DFT results

Crystal  System  Method  Remark  γ_surf (mean of both faces) [J/m²]  Excess energy over the monoclinic bulk crystal (space group P21/c) [meV per cation]  Size of the vacuum-level shift from one face to the other [eV]
slab model of the monoclinic ZrO₂ (101) surface (P21/c, free-standing, 8 cation layers)  pristine surface  r²SCAN on r²SCAN+rVV10 geometries  not checked against measurements  1.7  549.2  0.01